Pt2NiPdGe4 (Pm, no. 6) (1/1 SL) was studied in PBEsol, where its electronic DOS in a window of about ±0.4 eV centered on the Fermi energy equals 0.311 states/eV per atom.
KLaHf2O6 (P4/mmm, no. 123) was studied in MACE-MPA-0+D3(BJ) (machine-learned potential), where its stiffness matrix element C44 equals 77.65 GPa, its maximum phonon frequency at Γ (simulation cell) equals 787.1 1/cm, its polycrystalline Poisson's ratio ν (Hill average) equals 0.280, its longitudinal wave velocity of the polycrystalline aggregate equals 6.297 km/s, its shear sound speed (polycrystalline) equals 3.484 km/s and its Debye temperature from elastic wave velocities equals 481.8 K.
Within HSE06+D3(BJ), a sheet of SnS2 is found to have an ionization potential (IP) of 7.35 eV.
A sheet of VS2 (bilayer, one layer rotated by 180°, S directly above S) was studied in PBE+D3(BJ), where its electronic DOS in a window of about ±0.2 eV centered on the Fermi energy equals 0.401 states/eV per atom, its spin polarization near the Fermi level equals -24.26 %, its largest atomic spin magnetic moment equals 0.805 Bohr magnetons and its adhesion energy between the two layers equals 0.382 J/m^2.